Computed values

When the etch step (*Si)SiCl3 → *SiCl + SiCl2(g) (SiCl2 leaving; once the site has reacted with 2 HCl) on Si(110):H (1 H per top Si) (computational cell spanning 1.25 nm² in the surface plane) is calculated with HSE06-D3(BJ)//r²SCAN+rVV10 with a ωB97M-V cluster correction (remark: not checked against measurements; may include the relief of strain in an etched pit; other bonds change too), the reaction energy to the pre-desorption adsorbed state is -1.05 eV. We ran RPBE at r²SCAN's lattice on the S_Si defect in 4H-silicon carbide (P6_3mc, no. 186) (4H polytype, charge +2, C3v symmetry, local vibrational mode: the highest of 3, mostly of atoms other than the defect's S, in a phonon gap) (remark: its lab check passed, but had no case like this) and found that its ν_harm is 695 cm⁻¹. When La on Zr's site next to Ti on Hf's site in HfZrO4 (Pc) (polar orthorhombic phase, Hf and Zr in alternate (001) planes, charge 0, spin 1/2, about C1 symmetry, nucleus: Ti with 7 O at 1.82 to 2.59 Å, part of the defect, 2.59 Å from the atom with the most spin) is calculated with HSE06 (remark: a lower, rearranged state exists), the Voronoi atomic spin population ρ is -0.026 electrons, the l = 0 projected spin population in the atom's PAW sphere is -0.001 electrons, the l = 1 component of the spin population in the atom's PAW sphere is -0.002 electrons and the d-projected spin magnetization within the atom's PAW sphere is -0.024 electrons. We ran r²SCAN on an H atom (neighbours Ga at 1.56 Å (which has 3 O), In at 2.34 Å (4 O); nearest O at 2.69 and 2.75 Å; H at 2.15 Å) at an O vacancy holding two H (charge 0; as two H on metals; the missing O was bonded to 1 In and 2 Ga; nearest metals Ga at 2.0 Å, In at 2.1 Å, Ga at 2.5 Å, In at 3.0 Å and Ga at 3.4 Å) in amorphous mixed oxide of indium, gallium and zinc in the atomic proportions 2:3:1 (remark: such values missed their lab check, which had only other elements; a learned potential made the glass) and found that its ²H C_Q is 0.078 MHz and its EFG asymmetry parameter η is 0.12. We ran r²SCAN+rVV10 on a C atom (bonded to H, 2 C and Ru, and to W of the surface) of intact adsorbed (benzene)(1,3-cyclohexadiene)ruthenium on uncovered (110) face of tungsten (coverage 0.88 × 10¹⁴ cm⁻²) (remark: partly dissociated, with a bond stretched by over 18%) and found that its C-H bond distance is 1.09 Å, its minimum C–C bond length is 1.43 Å, its longest C–C bond length is 1.52 Å, its C-Ru bond distance is 2.22 Å, its C(adsorbate)-W(surface) bond distance is 2.48 Å and its z − z(top heavy atom of the adsorbate-free surface) is 2.5 Å. We ran ωB97X-D3(BJ) on the abstraction reaction Cu(iPr-amd) + Cl -> Cu(CH3CH(CH3)NC(CH2)NCH(CH3)CH3) + HCl (gas phase) (iPr-amd: N,N'-diisopropylacetamidinate) and found that its Hirshfeld charge of Cu in the first product is 0.37 e, its length of the new chlorine–hydrogen bond in the second reaction product is 1.28 Å, its Mayer's bond order for the new chlorine-hydrogen bond in the second-listed product is 0.99 and its charge on the chlorine centre in the second product by Hirshfeld partitioning is -0.13 e. When the reaction Cd* + 2 F* + pyridine(g) → Cd vacancy + CdF2(py)(g) (py = pyridine) at a top Cd atom (originally bonded to 7 F) on CdF2(111) (1.50 nm² cell) is calculated with RPBE//r²SCAN+rVV10 (remark: not checked against measurements), the overall reaction energy, normalised to the number of atoms removed is 1.79 eV. When a Br atom (bonded to Hf of the surface) of reacted HBr (split into Br (on Hf) and H (on O)) on F/a-HfO2 at 6.7 F atoms nm⁻² (coverage 0.84 × 10¹⁴ cm⁻²) is calculated with r²SCAN ΔSCF on r²SCAN+rVV10 geometries (remark: its lab check passed, but had no case like this; one small patch, and a learned potential made the glass; the surface is metastable, as it has a lower form; other products may be lower), the binding energy Eb of the bromine 3d5/2 level with respect to the vacuum level of the surface without adsorbates (calibrated to one measured line) is 73.61 eV. When the reaction Ru(cod)(CO)3* → Ru(cod)(CO)2* + CO* on Ru(0001) precovered with 7.5 NH per nm² (1.59 nm² cell, cod: 1,5-cyclooctadiene) is calculated with harmonic transition-state theory on optB88-vdW//rev-vdW-DF2 (remark: the same calculation in rev-vdW-DF2 missed its lab check on clean surfaces' barriers; it may split as it lands; the layer has a lower arrangement that the search missed; may be too fast, as any rise to the separated fragments isn't counted), the log10 k_fwd (s⁻¹) at 200 °C is 12.5, the log10 k_fwd (s⁻¹) at 300 °C is 12.5 and the log10 k_fwd (s⁻¹) at 400 °C is 12.6. We ran HSE06 on Cl_O-F_O in alpha-aluminium oxide (energetically preferred configuration in each charge state) (remark: the pair may not be bound; not checked against measurements) and found that its P_min (q = +2, EF at VBM), lowest principal value of the elastic dipole tensor Pij (P > 0 for expansion) is 12.9 eV, its second-largest principal value of the elastic dipole tensor Pij at q = +2 with the Fermi level at the valence band edge (positive sign for expansion) is 18.7 eV and its largest principal elastic dipole component, q = +2, Fermi level referenced to and set at the VBM (positive sign for lattice dilation) is 41.7 eV. When an O vacancy near the interface of Al2O3 on 4H-SiC(0001) (0.5 Å into the amorphous Al2O3 from interface 2, the C face, (000-1), of 4H-SiC against Al2O3, total charge +1, reaction: H in the O vacancy → the vacancy + H on a nearby anion) is calculated with r²SCAN + harmonic transition-state theory (remark: one path at one site in one model; the reactants have a lower arrangement; only H's modes are counted; no tunnelling; not checked against measurements), the hydrogen/deuterium rate ratio of the forward reaction at 125 °C is 3.0 and the hydrogen/deuterium rate ratio of the forward reaction at 400 °C is 2.1. We ran PBEsol on the band of the rock of CH3 bonded to Si (the highest in wavenumber of 3 such; 3 modes per cell) at the reacting site after the step O-H* + SiMe3(NMe2) → O-SiMe3* + HNMe2 on hydroxylated bixbyite-type Y2O3(111) (3.1 bridging OH nm⁻²) (cell covering 1.9 square nanometres) (remark: such values missed their lab check in r2SCAN+rVV10; the product may have lower forms) and found that its ω_harm (intensity-weighted mean) is 816 cm⁻¹. We ran optB86b-vdW on r²SCAN geometries on the Sc_Si defect in dinickel silicide (Pnma, no. 62) (Δμi ≤ 0 and vacancy E_f ≥ 0 as the only bounds on the rich limits, no limits from other compounds) (remark: not checked against measurements) and found that its defect formation energy of dissolved Sc, Ni-rich chemical potentials, bulk Sc reference is -1.17 eV and its defect formation energy of dissolved Sc, Si-rich chemical potentials, bulk Sc reference is 0.44 eV. When the decomposition of surface-bound SiH4 to surface-bound SiH3 and H on Si-terminated IrSi(011) (b < a < c) bearing an Cl precoverage of 8.9 per nm² (1.57 nm² of surface per periodic cell) is calculated with rev-vdW-DF2 (remark: not checked against measurements), the ΔEr (each adsorbed species calculated separately) is -1.58 eV. When Al on the Ga sublattice near the interface of an Al0.25Ga0.75N film pseudomorphic to GaN(0001) (1.0 Å into GaN from interface 1, Ga-polarity (0001) face of GaN touching Al0.25Ga0.75N, 4 bonds to N) is calculated with TASK (remark: one site in one model; shallow levels aren't counted), the lowest-energy charge state over the entire GaN bandgap is 0.00 e. We ran r²SCAN on an O atom (bonded to 1 In and 4 Zn; 3.29 Å from the defect) at an O vacancy (charge +2; the missing O was bonded to 4 Zn; nearest metals Zn at 1.8 Å, Zn at 1.9 Å, Zn at 2.0 Å, Zn at 2.1 Å and Zn at 3.0 Å) in amorphous InZnO_x (In/Zn = 1/3) (remark: not checked against measurements; a learned potential made the glass; without the cell's charged background, about 0.2 eV higher per unit of positive charge; with the core hole its sign may differ) and found that its initial-state O 1s core-level binding energy shift relative to the O average in the defect-free film is 0.01 eV and its O 1s binding energy shift in the initial-state approximation, relative to the same atom without the defect is -0.06 eV.